Calculated properties

At the HSE06 level, oxygen interstitial near the heterointerface of an amorphous Al₂O₃ film on amorphous InGaZn₄O₇ (0.1 Å into the amorphous Al2O3 from interface 1, bonded to 2 O at charge +2, bonded to 2 Al + 3 Zn at charge -2) (remark: one site in one model; includes a wider rearrangement of the stack; the defect moves or rebonds away from this site; not converged with the cell's size; this method missed its lab check) shows an effective correlation energy U (negative for negative-U behavior), charge state -1 of -0.28 eV.

According to r2SCAN+rVV10, a single Mo adatom on 3%-biaxially-tensile-strained graphene (remark: functionals disagree on its spin) has a nearest C neighbor distance at the minimum-energy binding site of 2.44 angstrom, a zad − z_top(clean) at the lowest-energy site of 2.37 angstrom, a net Bader charge at the lowest-energy adsorption site of 0.42 e and an adatom local spin magnetic moment, magnitude, by Hirshfeld analysis at the energetically most favorable site of 5.06 μ_B.

At the HSE06 ΔSCF on r2SCAN+rVV10 geometries level, an O atom (bonded to H and C, and to La of the surface; accepting 2 H bonds from O, donating an H bond to O) of intact adsorbed iPrOH on hydroxyl-terminated hexagonal La₂O₃(0001) with a surface OH density of 10.0 nm⁻² (coverage 0.83 per nm²) (remark: not checked against measurements; one of several forms of this termination; the surface is metastable, as it has a lower form; a little less sure, as it converged slowly) shows an O 1s XPS chemical shift vs. O bonded to H and C in gaseous propan-2-ol of -2.68 eV.

According to r2SCAN+rVV10, the reaction O-Zr(C5H5)(NMe2)2* + H2O → O-Zr(C5H5)(NMe2)(OH)* + HNMe2 (co-reactant's ligand exchange; following O-H* + ZrCp(NMe2)3 → O-Zr(C5H5)(NMe2)2* + HNMe2; the grafted Zr is bonded to one O of the surface; one surface proton has also moved) on amorphous Ta2O5 with 4.7 OH per nm² (1.27 nm² cell) (remark: this method missed its lab check on barriers; a barrierless path may exist; a lower path may exist; one patch of a glass that a learned potential made; the starting surface has a lower form) has an Ea (relative to an intermediate) of 0.57 eV and a ΔE‡ measured from the infinitely separated reactants of -0.65 eV.

According to r2SCAN+rVV10//rev-vdW-DF2, the reaction Rh(EtCp)(cod)* → Rh(EtCp)* + cod* on Rh(211) precovered with 1.1 (EtCp) per nm² (1.78 nm² cell, cod: 1,5-cyclooctadiene) (remark: the same calculation in rev-vdW-DF2 missed its lab check on clean surfaces' barriers; an adsorbate's ring lies on the surface, and has nearly left its metal; DFT didn't follow the whole path; the slab's lower magnetic state isn't used) has an Ea from the adsorbed reactant of 0.02 eV.

At the rev-vdW-DF2 level, the In_Ni defect 1.4 Å beneath the Al-terminated (100) surface of NiAl (In relaxes off the site) (remark: this method missed its lab check on pure metals; metastable, as the impurity lies over 1 eV lower away from the site) shows an impurity segregation energy, E(this site) − E(same site type 4.3 Å deep) of -0.80 eV.

At the r2SCAN molecular dynamics level, the recoil ejection of N from the surface of initially bare cubic TaN(100), then modified (N replaced by O: 5.2 per nm²) (kick along the outward normal to the N atom, which has 4 N-Ta bonds to the surface and lies 2.38 Å below the highest atom, 0.77 nm² cell at 0 K, one trajectory after a recoil of 11.41 eV) shows a vertical rise Δz of N at 54.76 fs of 3.51 angstrom, a vertical rise Δz of N at 70.9 fs of 4.05 angstrom, a vertical rise Δz of N at 85.61 fs of 4.52 angstrom and a vertical rise Δz of N at 102.33 fs of 5.05 angstrom.

At the HSE06 level, N on O's site near the interface of Al2O3 on Al0.25Ga0.75N(0001) (0.7 Å into the amorphous Al2O3 from interface 1, the Ga face, (0001), of Al0.25Ga0.75N against Al2O3, at a site bonded to 2 Al + 1 Ga) (remark: one site in one model; this method missed its lab check) shows an isotropic 14N hyperfine parameter at the most spin-polarized atom in charge state 0 of 23.5 MHz.

According to r²SCAN, the pure Cu (fcc) Σ9 (221)[1-10] symmetric tilt boundary (pulled along its normal at 0 K with the lateral lattice held, 40-site bicrystal 2.5 Å across at its narrowest with boundaries 12 Å apart, 450 eV cutoff) (remark: not checked against measurements; a rearranged structure's, as it gave way in part first, so it may depend much on the loading steps; usually a few % past an instability) has an ideal strength in tension, taken as the highest normal stress of 13.9 GPa.

According to PBE0-D3(BJ)//ωB97X-D3(BJ), the gas-phase protolysis SiH2I2 + HN(CH3)2 → SiHI2N(CH3)2 + H2 has an enthalpy of reaction at 298 K of -60.3 kJ mol⁻¹.

At the HSE06 on r2SCAN geometries level, an In atom (bonded to 5 O; to 6 O without the defect; 2.93 Å from the defect) at an O vacancy (charge 0; the missing O was bonded to 3 In and 1 Zn; nearest metals In at 1.6 Å, Zn at 1.8 Å, In at 2.0 Å, In at 2.9 Å and In at 3.7 Å) in amorphous In-Zn oxide (In:Zn = 2:1) (remark: such values missed their lab check, which had only other elements; a learned potential made the glass; includes a lasting rearrangement of the glass) shows a ¹¹⁵In quadrupolar coupling constant C_Q of 327 MHz.

According to DD-r2SCAN, Ru on Cd's site in zinc-blende CdTe in F-43m (net spin 0 μB at charge +2 and 1 μB at charge +1) (remark: such values missed their lab check) has a vertical photoluminescence energy for electron capture at charge +2 of 1.21 eV, a vertical electron photoionization energy of the defect in charge state +1 of 1.78 eV and a vertical photoionisation energy for hole release from charge state +2 of 0.59 eV.

At the rev-vdW-DF2 level, the reaction Ru(acac)2(CO)* → Ru(acac)2* + CO* on Al/Ru-terminated RuAl(110) (acac: acetylacetonate) (remark: this method missed its lab check; the barrier may be too low, as DFT didn't follow the whole path) shows an Ea from the adsorbed reactant of 0.84 eV.

According to r2SCAN+rVV10, a gain peak (mostly the symmetric O-C stretch of CH bonded to two O) in the infrared difference spectrum (after less before, reacting groups only, field normal to the surface, 20 cm-1 line width) of the step O-HfCl3* + HCOOH → O-HfCl2(O2CH)* + HCl (earlier: HfCl4 binds at O-H and loses Cl as HCl) on α-cristobalite SiO₂(101) surface with 4.9 single silanol groups per nm² (1.6 nm² cell) (remark: not checked against measurements; the product may have lower forms) has a height-matched single-line IR intensity gained per simulation cell of 13 km/mol.

According to dielectric-dependent r2SCAN hybrid on r2SCAN geometries, Ge_Sb at the Ga core of the 90° Shockley partial dislocation in cubic GaSb in No. 216 (Burgers vector 1/6⟨112⟩, line along ⟨110⟩, glide plane (111), core structure: glide set, with the double-period reconstruction, one defect per 17.3 Å of line) (remark: the same calculation in r2SCAN missed its lab check in Si; only the best place tried, as it's hardly bound or is repelled; includes the potential of a charged line, which depends on the cell; an electronic state is unsure) has an Eb to the dislocation (q = -1, Eb > 0 attractive) of -0.19 eV.

According to PBE0-D3(BJ)//ωB97X-D3(BJ), the vapor-phase conversion of IrH(PF₃)₄ and CH₃ into Ir(PF₃)₄ and CH₄ by an abstraction mechanism (remark: the same calculation in ωB97M-V missed its lab check on activation energies; strong spin-orbit coupling is left out) has a ΔH‡(298 K) relative to separated reactants on the doublet surface of -10.3 kJ mol⁻¹.

At the harmonic transition-state theory on RPBE//rev-vdW-DF2 level, MoO₂* → MoO* + O* on Mo(110) precovered with 7.1 C/nm² (1.12 nm² cell) (remark: the surface itself rearranges; the layer has a lower arrangement that the search missed; the search may have missed a lower arrangement of the layer; may include a further rebuilding of the surface) shows a log10 kf(200 °C) in s⁻¹ of -0.2, a log10 kf(300 °C) in s⁻¹ of 2.1 and a log10 kf(400 °C) in s⁻¹ of 3.8.

According to r²SCAN, the 13 non-hydroxyl O atoms (those within 4 Å of the defect) at interstitial H (charge -1; as a hydroxyl; nearest metals Ga at 2.4 Å, Ga at 2.6 Å, Ga at 2.6 Å, Zn at 2.7 Å and Zn at 2.8 Å) in amorphous In-Ga-Zn oxide (In:Ga:Zn = 1:1:4) (remark: not checked against measurements; a learned potential made the glass; it may ionize in a larger cell; metals trap two of the electrons, and in HSE06 such forms are almost never as stable as charge +1; includes a lasting rearrangement of the glass; without the cell's charged background, about 0.2 eV higher per unit of positive charge) has an average O 1s XPS binding-energy shift (initial-state approximation, referenced to the same atoms without the defect) of 0.05 eV.

At the optB88-vdW//rev-vdW-DF2 level, SiH₃Cl(ads) → SiH₂Cl(ads) + H(ads) on iPr-amd-precovered (1.3 nm⁻²) Co/Si-terminated CoSi(100) (1.56 nm² cell, iPr-amd: N,N'-diisopropylacetamidinate) (remark: not checked against measurements; it may split as it lands) shows a reaction energy for separately adsorbed reactants and products of -0.14 eV.

At the HISS level, a complex of F in an interstitial position and a C-on-Si antisite in 4H-SiC (on the hexagonal site of Si, net spin 0 μB at charge +1 and 1 μB at charge 0) (remark: one charge is never the lowest (negative U); such values missed their lab check) shows a spectral width of the emission at T = 0 K (e⁻ capture, initial q = +1) of 0.57 eV and a 0 K emission peak width (FWHM) for capture of a VBM hole by the 0 charge state of 0.48 eV.

At the G0W0@ωB97X-D3(BJ)//ωB97X-D3(BJ) level, gaseous AlMe2(NHtBu) (name: (tert-butylamido)dimethylaluminium) (remark: not checked against measurements) shows an ionisation energy of occupied level 2, counted from the highest, degenerate levels grouped of 10.0 eV, an ionisation energy of occupied level 3, counted from the highest, degenerate levels grouped of 10.9 eV, an ionisation energy of occupied level 4, counted from the highest, degenerate levels grouped of 11.9 eV, an ionisation energy of occupied level 5, counted from the highest, degenerate levels grouped of 13.0 eV, an ionisation energy of occupied level 6, counted from the highest, degenerate levels grouped of 13.1 eV and an ionisation energy of occupied level 7, counted from the highest, degenerate levels grouped of 13.6 eV.

At the r2SCAN ΔSCF level, a complex of an O-site vacancy and Y incorporated on the Hf sublattice in zircon-type HfSiO₄ (charge -1, atom: O with 1 Si at 1.61 Å, 1 Hf at 2.18 Å and 1 Y at 2.24 Å, 2.2 Å from the defect) (remark: such values missed their lab check) shows an EB(O 1s) − EB(O 1s, perfect crystal) of -0.66 eV, an initial-state contribution to the O 1s core-level shift relative to the perfect crystal of -0.71 eV and a final-state contribution to the O 1s core-level shift relative to the perfect crystal of 0.05 eV.

According to PBEsol at r2SCAN's lattice, S on N's site next to Zn on Ga's site in wurtzite GaN in P63mc (charge 0, Cs symmetry, local vibrational mode: the 3rd highest of 3, in a phonon gap) (remark: its lab check passed, but had no case like this) has a harmonic wavenumber ν̃ of 375 cm-1.

According to r²SCAN, a complex of Ni in an interstitial position and a Zn substitutional in c-Si (in its lowest form at each charge) has a lowest eigenvalue of the elastic dipole tensor in charge state -1, with the Fermi level at the VBM (positive for lattice expansion) of -0.7 eV, a middle of the three eigenvalues of the elastic dipole P, charge state q = -1, Fermi level pinned at the VBM, P > 0 for expansion of 4.8 eV and a largest principal value of the elastic dipole tensor in charge state -1 with the Fermi level at the VBM (positive for lattice expansion) of 7.8 eV.